Simulation summary

compound & space group & case & theory & result \\
\hline
K$_{3}$TiPt$_{2}$ & P$\bar{3}$m1 & wavelength: 633, thickness: 10 & DFT (PBEsol) & lowest plasma energy ħω_p over all polarisations 2.20 eV; intermediate principal plasma energy normalized to the largest 1; spectral reflectance at 633 nm 46 %; LSPR quality factor −ε′/ε″ (λ = 633 nm) 0.34; L* 68; CIE a* 1 \\
LiMgB & F$\bar{4}$3m & wavelength: 250, thickness: 10 & DFT (PBEsol) & lowest plasma energy ħω_p over all polarisations 6.42 eV; intermediate principal plasma energy normalized to the largest 1; spectral reflectance at 250 nm 37 %; LSPR quality factor −ε′/ε″ (λ = 250 nm) 0.40; L* 92; CIE a* -9 \\